Computed values

## CdO6SnW (P4_2nm, no. 102), (1 0 0) slab, film thickness 9.7 Å
PET-OMAD-S (machine-learned potential) results
surface energy: 0.88 J/m²

## Al2CoNi2 (R-3m, no. 166), (10-11) slab, film thickness 9.1 Å
EAM (force field) results
remark: doubtful: the cells may differ in a second way, such as a distortion that only some of them made, so their differences needn't come from the stated change
surface energy: 2.28 J/m²

## AsBa2NZn (P2_1/m, no. 11), (0 1 0) slab, film thickness 6.2 Å
DFT-r2SCAN results
surface energy: 0.88 J/m²

## Pb4SnS4Se (Cm), (010) surface, 8.4 Å film
r²SCAN+SOC results
remark: doubtful: it includes the strain energy of another functional's geometry
surface energy: 0.19 J/m²

## Ag3Pt (Pm-3m, no. 221), (3 1 1) slab, film thickness 3.6 Å
optB88-vdW results
remark: doubtful: it includes the strain energy of another functional's geometry
surface energy: 1.45 J/m²

## BaBiHMg (P3m1, no. 156), (11-20) slab, film thickness 12.0 Å
DFT-HSE06 results
surface energy: 0.57 J/m²

## Cl5NiRb2 (I4mm, no. 107), (1 0 0) slab, film thickness 7.0 Å
DFT-PBEsol results
surface energy: 0.13 J/m²

## AlCCo2Y (Cmcm, no. 63), (1 0 0) slab, film thickness 3.8 Å
DFT-PBEsol results
surface energy: 2.06 J/m²